First-principles data

[B3LYP-D4/C-PCM] first intermediate in the aqueous cleavage of the Si-O bond of SiF3-OSi(OH)3 (a cluster model of SiO2) by F⁻ with NH4⁺, 3 further explicit waters, etchant at 1 mol/L, its parts already together, associative path; at this point: adduct: Si-O distance (bond to the leaving group) = 1.641 Å
[r2SCAN on r2SCAN+rVV10 geometries] bare TiN(100), Cl atom (bonded to Si) of intact adsorbed Si2Cl6, coverage 0.86 per nm² (remark: partly dissociated, with a bond stretched by over 18%; a charge-transfer final state, so the main line may lie higher): Bader charge of Cl (with the core hole, counting its charge) = -0.05 e, adsorbate's gain of Bader electrons with the core hole (which overstates the charge transfer) = 0.64
[rev-vdW-DF2] CH* on Ni(111), 0.85 nm² cell: work function (9.4 per nm²) = 4.04 eV, mean Bader charge per adsorbate (9.4 per nm²) = -0.38 e, work function (10.6 per nm²) = 3.92 eV, mean Bader charge per adsorbate (10.6 per nm²) = -0.36 e, work function (11.8 per nm²) = 3.81 eV, mean Bader charge per adsorbate (11.8 per nm²) = -0.35 e
[r2SCAN+rVV10] amorphous HfO2 with 6.7 OH per nm², reaction C4H10O3P* + H2O → BuPO3H2 + OH* at a full inhibitor layer of butylphosphonic acid (bound by BuPO3H2 + OH* → PC4H10O3* + H2O; 3.3 per nm²), 1.19 nm² cell (remark: one patch of a glass that a learned potential made): length of the new O-Hf bond in the product = 1.97 Å